First-principles data

DFT-LDA gives TiAg2F8 [P-3m1] (remark: doubtful: it includes the strain energy of another functional's geometry) a ΔHf of -2.2 eV atom⁻¹. HSE06+D3 gives a two-dimensional (2D) nanosheet of AsP5 [Cm] (2 layers) a calculated Eg of 1.3 eV. HISS+SOC predicts that a (0001) thin film of Ir (about 13 Å thick, with Pt for the outermost Ir) has a calculated Eg of 0.0 eV. MVS gives Sb_Sc× (5-fold site) in Sc3ZrSb2 [P-4m2] (24-atom cell) a D(E) averaged from about 0.4 eV below to about 0.4 eV above EF of 0.766 states/eV per atom. hybrid DFT (HSE06) gives a neutral O interstitial in PbC4O4 [I41/amd] (36-atom cell, from the pure elements) a formation enthalpy of 2.9 eV. WC predicts that v_Pt× in CaPdPtGe2 [I-4m2] (25-atom cell, from the pure elements) (remark: doubtful: it includes the strain energy of another functional's geometry) has a formation enthalpy of 1.3 eV. vdW-DF-C09 gives Cu_i× in ScBi3Sb2Te9 [P3m1] (45-atom cell, from the pure elements) (remark: doubtful: it includes the strain energy of another functional's geometry) a formation enthalpy of 1.0 eV. SCAN+rVV10 predicts that Cl_Se (site 4 of 4) in Ta2CrSe4Te2 [P3m1] (6.25% Cl) has a D(E) averaged from about 0.4 eV below to about 0.4 eV above EF of 0.449 states/eV per atom, a spin polarization around the Fermi energy of 6.91 % and a maximum atom-resolved spin moment of 2.919 μ_B. DFT (r2SCAN) predicts that ordered In0.5Ga0.5Te0.75S0.25 [Fmm2] has a ΔHf of -0.4 eV atom⁻¹. DFT-LDA gives TaIr2RuSi2 [I4mm] a calculated Eg of 0.0 eV. DFT-LDA gives Al substituting for Ge (9-fold site) in Sc3Pd2Ge4 [C2/m] (1 in 12) (remark: doubtful: it includes the strain energy of another functional's geometry) a substitution energy E_sub of 0.4 eV. r2SCAN+SOC predicts that v_Mo× (next to 8 W) in W2Mo5 [I4/mmm] (35-atom cell) has a D(E) averaged from about 0.4 eV below to about 0.4 eV above EF of 0.549 states/eV per atom. DFT (r2SCAN) predicts that the CoPt2Ni4(11-20) surface [R3m] (6.5 Å film) has a work function φ of 4.6 eV. DFT (r2SCAN) gives Y_La (16-fold site) in La6Al7 [R-3m] (1 in 12) a D(E) averaged from about 0.4 eV below to about 0.4 eV above EF of 0.650 states/eV per atom. DFT (PBEsol) predicts that Ta4MnSi [P4/mcc] has a volume per atom of 16 A^3/atom. DFT (r2SCAN) gives Ti_Ta× (site 1 of 2) in Ti3Ta2Ru4Co [P4mm] (40-atom cell) an average nearest-neighbor outward relaxation at the defect site of -0.036 Å and a largest displacement magnitude among host-lattice atoms of 0.107 Å.